monoclinic Y2Hf2N3 (C2/m, monoclinic); r2SCAN; L* (CIELAB colour): 68; CIE 1976 a* coordinate: 5; b* (CIELAB color): 2; metric chroma C*ab: 5
Pd2CuAl3 (P4/mmm); r2SCAN; L* (CIELAB colour): 76; CIE 1976 a* coordinate: -1; b* (CIELAB color): -3; metric chroma C*ab: 3
orthorhombic Ca4Ru (Ibam, orthorhombic); r2SCAN+rVV10; L* (CIELAB colour): 79; CIE 1976 a* coordinate: 2; b* (CIELAB color): 5; metric chroma C*ab: 5
monoclinic Hf2RhGe (P21/m, monoclinic); r2SCAN; L* (CIELAB colour): 75; CIE 1976 a* coordinate: 0.00; b* (CIELAB color): 5; metric chroma C*ab: 5
orthorhombic LaCoGa2 (Cmcm, orthorhombic); r2SCAN; L* (CIELAB colour): 78; CIE 1976 a* coordinate: -2; b* (CIELAB color): 3; metric chroma C*ab: 3
LaCu2Au4 (I4/mmm); r2SCAN; L* (CIELAB colour): 80; CIE 1976 a* coordinate: 3; b* (CIELAB color): 5; metric chroma C*ab: 6
PdSb2O4 (P4/ncc); r2SCAN; L* (CIELAB colour): 53; CIE 1976 a* coordinate: 0.00; b* (CIELAB color): 1; metric chroma C*ab: 1
cubic Cs2NaCdF6 (Fm-3m, cubic); r2SCAN; L* (CIELAB colour): 58; CIE 1976 a* coordinate: -20; b* (CIELAB color): 70; metric chroma C*ab: 73
rhombohedral In6Bi (R-3, rhombohedral); r2SCAN; L* (CIELAB colour): 94; CIE 1976 a* coordinate: 0.00; b* (CIELAB color): 0.00; metric chroma C*ab: 1
tetragonal Ca2PtZn4Ge3 (P-4m2, tetragonal); r2SCAN; L* (CIELAB colour): 75; CIE 1976 a* coordinate: 1; b* (CIELAB color): -3; metric chroma C*ab: 3
tetragonal Pd2InBi (P4/mmm, tetragonal); r2SCAN; L* (CIELAB colour): 82; CIE 1976 a* coordinate: -3; b* (CIELAB color): 4; metric chroma C*ab: 4
orthorhombic Nb10Si3B3 (Fmm2, orthorhombic); r2SCAN; L* (CIELAB colour): 77; CIE 1976 a* coordinate: 0.00; b* (CIELAB color): 3; metric chroma C*ab: 3
tetragonal Y3Cu4As4O2 (I4/mmm, tetragonal); r2SCAN; L* (CIELAB colour): 73; CIE 1976 a* coordinate: -4; b* (CIELAB color): 4; metric chroma C*ab: 5
orthorhombic Ba2CuAg (Pmc21, orthorhombic); r2SCAN; L* (CIELAB colour): 80; CIE 1976 a* coordinate: 0.00; b* (CIELAB color): 11; metric chroma C*ab: 11
orthorhombic ScPd2Sb (Pmmn, orthorhombic); r2SCAN; L* (CIELAB colour): 76; CIE 1976 a* coordinate: 1; b* (CIELAB color): 2; metric chroma C*ab: 2
trigonal AsSe (P-3m1, trigonal); r2SCAN+rVV10; L* (CIELAB colour): 83; CIE 1976 a* coordinate: 0.00; b* (CIELAB color): -5; metric chroma C*ab: 5